Relaxed structures from a DFT study of the recoil ejection of F from the surface of Si(100)-(2×1), with one H on each dimer atom, then modified (added HF: 0.8 per nm²)

They can include metastable forms, forms that only their symmetry keeps from distorting, and reference structures, such as a clean host or a free molecule. Many lattices were held, and may come from another functional. Learned potentials proposed many of the starting structures, and made any amorphous part.

A slab (2 F, 50 H and 112 Si atoms), relaxed in r2SCAN with the first 64 atoms held:
164
Lattice="10.8715 10.8715 0 -10.8715 10.8715 0 0 0 24.4" pbc="T T F"
H 0.806 0.806 2.006
H 1.912 1.912 2.006
H -1.914 3.521 2
H 3.524 3.524 2.006
H -0.804 4.632 2
H 4.63 4.63 2.006
H -4.63 6.242 2.006
H 0.804 6.239 2
H 6.242 6.242 2.006
H -3.524 7.348 2.006
H 7.348 7.348 2.006
H 1.914 7.35 2
H -7.35 8.957 2
H -1.912 8.959 2.006
H 3.521 8.957 2
H 8.959 8.959 2.006
H -6.239 10.068 2
H -0.806 10.066 2.006
H 4.632 10.068 2
H 10.066 10.066 2.006
H -4.632 11.675 2
H 0.806 11.677 2.006
H 6.239 11.675 2
H -3.522 12.786 2
H 1.912 12.784 2.006
H 7.35 12.786 2
H -1.914 14.393 2
H 3.524 14.395 2.006
H -0.804 15.504 2
H 4.63 15.502 2.006
H 0.804 17.111 2
H 1.914 18.222 2
Si 0 0 2.928
Si -2.718 2.718 2.928
Si 2.718 2.718 2.928
Si -5.436 5.436 2.928
Si 0 5.436 2.928
Si 5.436 5.436 2.928
Si -8.154 8.154 2.928
Si -2.718 8.154 2.928
Si 2.718 8.154 2.928
Si 8.154 8.154 2.928
Si -5.436 10.872 2.928
Si 0 10.872 2.928
Si 5.436 10.872 2.928
Si -2.718 13.589 2.928
Si 2.718 13.589 2.928
Si 0 16.307 2.928
Si -1.359 1.359 4.287
Si -4.077 4.077 4.287
Si 1.359 4.077 4.287
Si -6.795 6.795 4.287
Si -1.359 6.795 4.287
Si 4.077 6.795 4.287
Si -9.513 9.513 4.287
Si -4.077 9.513 4.287
Si 1.359 9.513 4.287
Si 6.795 9.513 4.287
Si -6.795 12.231 4.287
Si -1.359 12.231 4.287
Si 4.077 12.231 4.287
Si -4.077 14.948 4.287
Si 1.359 14.948 4.287
Si -1.359 17.666 4.287
Si -0.016 2.723 5.643
Si -2.702 5.432 5.643
Si 2.697 5.457 5.641
Si 0.024 8.129 5.644
Si -5.441 8.17 5.643
Si 5.431 8.17 5.643
Si -8.15 10.856 5.643
Si -2.743 10.896 5.644
Si 2.721 10.856 5.643
Si 8.129 10.896 5.644
Si -5.413 13.567 5.641
Si -0.016 13.595 5.643
Si 5.458 13.567 5.641
Si -2.702 16.304 5.643
Si 2.697 16.328 5.641
Si 0.024 19.001 5.644
Si 4.078 4.076 6.915
Si -1.359 9.513 6.915
Si 9.513 9.513 6.915
Si 4.078 14.948 6.915
Si 1.333 1.334 6.961
Si -1.359 4.078 7.04
Si -4.051 6.821 6.961
Si 6.82 6.821 6.961
Si -6.795 9.513 7.04
Si 4.076 9.513 7.04
Si 1.333 12.205 6.961
Si -1.359 14.949 7.04
Si 1.362 6.792 7.082
Si -4.08 12.234 7.084
Si 6.792 12.234 7.084
Si 1.362 17.663 7.082
Si 2.715 2.713 8.231
Si -5.431 5.439 8.231
Si 5.441 5.439 8.231
Si 2.715 13.585 8.231
Si -2.679 8.198 8.298
Si 8.192 8.198 8.298
Si -0.044 10.833 8.298
Si 10.827 10.833 8.298
Si -2.707 2.748 8.452
Si -0.005 5.405 8.451
Si -8.123 8.158 8.451
Si 2.749 8.158 8.451
Si -5.465 10.861 8.452
Si 5.406 10.861 8.452
Si -2.707 13.619 8.452
Si -0.005 16.277 8.451
Si -1.315 1.324 9.734
Si 1.437 3.996 9.719
Si -4.15 4.157 9.717
Si -6.713 6.718 9.719
Si 4.158 6.718 9.719
Si -1.413 6.827 9.728
Si -4.041 9.469 9.733
Si 6.831 9.469 9.733
Si -9.543 9.567 9.728
Si 1.328 9.567 9.728
Si -1.315 12.195 9.734
Si -6.874 12.304 9.717
Si 3.998 12.304 9.717
Si 1.437 14.867 9.719
Si -4.15 15.028 9.717
Si -1.413 17.698 9.728
Si 0.504 2.214 10.945
Si 3.23 4.925 10.929
Si -4.931 7.65 10.945
Si 5.94 7.65 10.945
Si 0.504 13.085 10.945
Si -5.94 14.094 10.927
Si 4.932 14.094 10.927
Si 3.23 15.796 10.929
Si -3.227 5.94 10.951
Si 0.154 8.001 11.022
Si -8.657 11.382 10.951
Si 2.214 11.382 10.951
Si -3.227 16.812 10.951
Si 0.154 18.873 11.022
Si -2.822 10.975 11.059
Si 8.05 10.975 11.059
H 1.149 7.006 11.513
H 1.149 17.877 11.513
H -3.807 11.961 11.591
H 7.065 11.961 11.591
H -2.172 10.325 12.222
H 8.7 10.325 12.222
H 0.143 2.597 12.342
H 2.868 5.286 12.33
H -2.86 5.557 12.345
H -5.314 8.012 12.342
H 5.557 8.012 12.342
H -8.274 11.014 12.345
H 2.598 11.014 12.345
H 0.143 13.469 12.342
H -5.577 13.731 12.328
H 5.295 13.731 12.328
H 2.868 16.158 12.33
H -2.86 16.428 12.345
F -0.489 8.647 12.359
F -0.489 19.519 12.359
